Simulation summary

formula, space group, theory, result
La2SeSCl2, No. 31, PBEsol, directionally averaged hole effective mass (harmonic mean) 0.660 m_0; G_Hill 32.82 GPa; E_VRH 85.45 GPa; highest Gamma-point phonon wavenumber of the calculated cell 251.9 cm-1; formation energy referenced to the Pnma phases of LaSeCl and LaSCl 5.384 meV atom⁻¹; Poisson's ratio (Voigt–Reuss–Hill average) 0.302
Mg2SiGeN4, Pc, PET-MAD-S 1.6 (machine-learned potential), S-wave velocity of the polycrystalline material 5.157 km s⁻¹; Debye temperature from elastic constants 762.0 K
CuPdAs, No. 129, HSE06, mean atomic volume 14.9 Å³ per atom
Al5NP3As, No. 160, HSE06, calculated band gap E_g 0.71 eV